First-principles data

Calculations on potassium gold cadmium sulfide (KAuCdS2) [P2/c] (+1% uniaxial strain along [100]) with r2SCANh yield a calculated minimum direct band gap of 3.368 eV.
Calculations on Cd4SSeTe2 [I-42m] with vdW-DF-C09 yield an enthalpy of formation of -0.44 eV atom⁻¹.
Calculations on massicot (PbO) (at 1 GPa) with r2SCAN+rVV10 yield an effective mass of electrons of 0.31 m_0.
Calculations on intermetallic NbMnIn [P63/mmc] with HISS yield a calculated energy band gap of 0.00 eV.